Calculated properties

Hg3Sr4Tl [I4/mmm]
functional: r2SCAN
root-mean-square Fermi velocity: 6.35 10⁵ m/s
plasma frequency along a: 4.30 eV
plasma frequency along b: 4.30 eV
plasma frequency along c: 4.16 eV

Ag3Nb7O19 [P63/m]
functional: r2SCAN+rVV10
volume: 12.0 Å³/atom

Nd3AuO [Cmcm]
functional: r2SCAN
bulk modulus: 75 GPa

BaPdCuAl5 [P4mm]
functional: r2SCAN
formation energy: -0.39 eV/atom

Fe5Ga7Y [Imm2]
functional: r2SCAN
ratio of the second-greatest to the greatest of the three principal plasma energies: 0.83
share of sunlight that a flat surface absorbs: 42 %
transmittance of daylight through a film 10 nm thick: 24 %
plasmonic quality −ε1/ε2 at 633 nm: 0.04
reflectance at 633 nm: 55 %
contrast of the reflectance between polarisations at 633 nm: 5 points

ordered In0.875Al0.125As(100) slab [F-43m]
functional: r2SCAN+rVV10
surface energy: 0.88 J/m2

Ga3Y4Zn [Imm2]
functional: r2SCAN
magnetic moment: 0.12 μB/atom

BeCuGaSe3 [Cm]
functional: Boltzmann equation in r2SCAN
share of the lattice thermal conductivity that is tunnelling between modes at 300 K by the Boltzmann equation in r2SCAN: 0.66 %
ratio of the lattice thermal conductivity in r2SCAN at 300 K in the best direction to that in the worst: 1.33
lattice thermal conductivity in r2SCAN at 300 K in the worst direction: 9.16 W/(m K)
mean width of the phonons, as a share of their frequency, in r2SCAN at 300 K: 1.3 %
mean lattice thermal conductivity at 300 K by the Boltzmann equation in r2SCAN: 10.59 W/(m K)

1T-platinum(IV) selenide [P-3m1]
functional: optB86b-vdW
magnetic moment: 0.00 μB/atom

TaW [Fd-3m]
functional: isotropic Eliashberg theory in r2SCAN
superconducting temperature by isotropic Eliashberg theory in r2SCAN: 0.3 K

HfNa2Te3(111) slab [C2/m]
functional: r2SCAN
surface energy: 0.36 J/m2

Ac2AuO2 [I4/mmm], (103) surface
functional: r2SCAN
surface energy: 0.64 J/m2

GeO3Zr(0001) slab [R-3]
functional: r2SCAN+rVV10
ionization potential: 5.87 eV

As3RbSn3 [Pnma]
functional: AMSET without the carriers' screening of phonons (r2SCAN's bands fitted to HSE06's, with spin-orbit coupling)
Seebeck coefficient with 10¹⁹ electrons per cm³ at 900 K by AMSET: -404 μV/K
rate at which polar phonons scatter electrons in the pure crystal at 900 K: 107.4 per ps
share of polar phonons in the pure crystal's scattering of electrons at 900 K: 83 %

Bi4Nb2O11 [P-1]
functional: Meep, on r2SCAN with the gap of HSE06
efficiency of a flat lens's zone at 532 nm: 57.1 %

CaSe5Zn4(10-10) slab [P3m1]
functional: r2SCAN
surface energy: 0.36 J/m2